DFT results

Compound & Case & Functional & Remark & Result \\
\hline
amorphous Nb2O5 & reaction Nb-O + HBr → Nb-Br + H-O of one molecule with one Nb-O bond, at one 2.15 Å bond picked for a low product, with the attacked Nb bonded to 6 O, and the leaving O to 3 Nb at angles of 100° and 103° to the bond & PBE0-D3(BJ) on r2SCAN+rVV10 geometries & a learned potential made the glass; the molecule splits at another bond first; the attacked bond doesn't fully break & calculated zone-center band gap of the reacted supercell 4.08 eV \\
amorphous phase of Si$_{2}$N$_{2}$O & reaction Si-O + H2S → Si-SH + H-O of one molecule with one Si-O bond, single typical site: bond length 1.64 Å, Si under attack with 1 O and 3 N neighbors, departing O with 2 Si neighbors and a bond angle of 114° & r2SCAN+rVV10 & a learned potential made the glass; the attacked bond doesn't fully break & calculated zone-center band gap of the reacted supercell 3.29 eV \\
amorphous phase of As$_{2}$Se$_{3}$ & reaction As-Se + NH3 → As-NH2 + H-Se of one molecule with one As-Se bond, breaking one 2.46 Å bond, chosen for its low saddle-point energy, between an attacked As with 3 Se ligands and a leaving Se linking 2 As at an angle of 91° & PBE0-D3(BJ) on r2SCAN+rVV10 geometries & a learned potential made the glass & calculated Γ-point band gap of the cell before the molecule is introduced 2.72 eV; calculated band gap E$_{g}$ of the simulation cell (Γ point, pre-reactive complex) 2.71 eV; calculated electronic gap of the cell at k = 0 in the transition state (TS) 2.59 eV; calculated zone-center band gap of the reacted supercell 2.68 eV \\
amorphous phase of InGaZnO$_{4}$ & reaction In-O + HCl → In-Cl + H-O of one molecule with one In-O bond, one 2.09 Å In–O bond picked for a low transition state and a low product, attacked In bonded to 5 O, leaving O bonded to 1 Zn and 2 In at 93° and 132° to the bond & PBE0-D3(BJ) on r2SCAN+rVV10 geometries & a learned potential made the glass; the molecule falls apart with no barrier & calculated zone-center band gap of the reacted supercell 3.35 eV \\
non-crystalline silicon oxycarbide containing 9 atom % C but no H (simulation cell Si$_{42}$C$_{10}$O$_{64}$) & reaction Si-O + HBr → Si-Br + H-O of one molecule with one Si-O bond, site selected for a low-energy activated complex, Si–O distance 1.65 Å, first shell of 3 O and 1 C for the attacked Si and 2 Si for the leaving O, Si–O–Si = 92° & PBE0-D3(BJ) on r2SCAN+rVV10 geometries & the glass is a bond-switching model & calculated Γ-point band gap of the cell before the molecule is introduced 6.71 eV; calculated band gap E$_{g}$ of the simulation cell (Γ point, pre-reactive complex) 6.35 eV; calculated zone-center band gap of the reacted supercell 6.31 eV \\
amorphous TiSi2O6 & reaction Ti-O + NH3 → Ti-NH2 + H-O of one molecule with one Ti-O bond, at one 1.79 Å bond picked as typical, with the attacked Ti bonded to 5 O, and the leaving O to 2 Ti at an angle of 120° to the bond & PBE0-D3(BJ) on r2SCAN+rVV10 geometries & a learned potential made the glass & calculated Γ-point band gap of the cell before the molecule is introduced 5.93 eV; calculated band gap E$_{g}$ of the simulation cell (Γ point, pre-reactive complex) 5.55 eV \\
amorphous phase of HfSiO$_{4}$ & reaction Si-O + H2S → Si-SH + H-O of one molecule with one Si-O bond, one representative site: d(Si–O) = 1.65 Å, attacked Si neighbors 4 O, leaving O neighbors 1 Si + 2 Hf, ∠Si–O–X = 95°, 127° from this bond & r2SCAN+rVV10 & a learned potential made the glass; the molecule splits at another bond first & calculated zone-center band gap of the reacted supercell 4.64 eV \\
amorphous phase of ZrSiO$_{4}$ & reaction Si-O + H2 → Si-H + H-O of one molecule with one Si-O bond, for one representative 1.64 Å Si–O bond, attacked Si coordinated by 4 O, leaving O by 2 Si, Si–O–Si angle 120° & PBE0-D3(BJ) on r2SCAN+rVV10 geometries & a learned potential made the glass; the highest of 2 saddles & calculated electronic gap of the cell at k = 0 in the transition state (TS) 5.23 eV \\
amorphous phase of MgAl$_{2}$O$_{4}$ & reaction Mg-O + HF → Mg-F + H-O of one molecule with one Mg-O bond, at one typical 2.2 Å bond of the attacked MgO5 unit, leaving-group O attached to 2 Al and 2 Mg, its other bonds at 90°, 95° and 106° to this one & PBE0-D3(BJ) on r2SCAN+rVV10 geometries & a learned potential made the glass; the molecule falls apart with no barrier & calculated zone-center band gap of the reacted supercell 6.04 eV \\
amorphous phase of CaMgSi$_{2}$O$_{6}$ & reaction Mg-O + HF → Mg-F + H-O of one molecule with one Mg-O bond, at one 1.9 Å bond selected for a low transition-state energy, attacked Mg coordinated by 4 O, leaving O by 1 Si and 1 Mg, Mg–O–Si angle 141° & PBE0-D3(BJ) on r2SCAN+rVV10 geometries & a learned potential made the glass & calculated Γ-point band gap of the cell before the molecule is introduced 6.69 eV \\
amorphous phase of Zn$_{2}$SiO$_{4}$ & reaction Si-O + H2 → Si-H + H-O of one molecule with one Si-O bond, one representative site: d(Si–O) = 1.61 Å, attacked Si neighbors 4 O, leaving O neighbors 1 Si + 2 Zn, ∠Si–O–X = 118°, 148° from this bond & PBE0-D3(BJ) on r2SCAN+rVV10 geometries & a learned potential made the glass & calculated Γ-point band gap of the cell before the molecule is introduced 4.85 eV; calculated band gap E$_{g}$ of the simulation cell (Γ point, pre-reactive complex) 4.89 eV \\
Si$_{28}$B$_{6}$P$_{4}$O$_{75}$ model of BPSG with three B and two P for every 14 Si & reaction P=O + HCl → P(Cl)-OH of one molecule with one P=O bond, at one 1.46 Å bond picked as typical, with the attacked P bonded to 4 O, and the double bond's O to 1 P & PBE0-D3(BJ) on r2SCAN+rVV10 geometries & the glass is a bond-switching model; the molecule splits at another bond first & calculated zone-center band gap of the reacted supercell 7.58 eV \\
amorphous phase of Ta$_{3}$N$_{5}$ & reaction Ta-N + H2S → Ta-SH + H-N of one molecule with one Ta-N bond, breaking one 2.06 Å bond, chosen for its low saddle-point energy, between an attacked Ta with 6 N ligands and a leaving N linking 3 Ta at 100° and 144° to the bond & r2SCAN+rVV10 & a learned potential made the glass & calculated Γ-point band gap of the cell before the molecule is introduced 1.68 eV \\
amorphous SiC:H dielectric whose H atomic fraction is 42% (represented by Si$_{40}$C$_{44}$H$_{60}$) & reaction Si-CH3 + H2S → Si-SH + CH4 of one molecule with one Si-CH3 bond, at one typical 1.86 Å bond of the attacked SiC4 unit, leaving-group C attached to 3 H and 1 Si, its other bonds at 107°, 113° and 114° to this one & PBE0-D3(BJ) on r2SCAN+rVV10 geometries & the glass is a bond-switching model & calculated Γ-point band gap of the cell before the molecule is introduced 4.35 eV; calculated band gap E$_{g}$ of the simulation cell (Γ point, pre-reactive complex) 4.36 eV; calculated zone-center band gap of the reacted supercell 4.38 eV \\
amorphous phase of LaAlO$_{3}$ & reaction Al-O + H2 → Al-H + H-O of one molecule with one Al-O bond, one representative site: d(Al–O) = 1.76 Å, attacked Al neighbors 4 O, leaving O neighbors 2 Al + 1 La, ∠Al–O–X = 113°, 125° from this bond & PBE0-D3(BJ) on r2SCAN+rVV10 geometries & a learned potential made the glass & calculated Γ-point band gap of the cell before the molecule is introduced 6.04 eV; calculated band gap E$_{g}$ of the simulation cell (Γ point, pre-reactive complex) 6.08 eV \\
amorphous Si$_{52}$N$_{56}$H$_{16}$ (a model of Si-rich SiN:H at 13 at.% H concentration) & reaction Si-H + H2 → Si-H + H2 of one molecule with one Si-H bond, at one 1.5 Å bond picked for a low transition state, with the attacked Si bonded to 1 H, 1 N and 2 Si, and the leaving H to 1 Si & PBE0-D3(BJ) on r2SCAN+rVV10 geometries & the glass is a bond-switching model; the search may have missed a lower form & calculated zone-center band gap of the reacted supercell 4.09 eV \\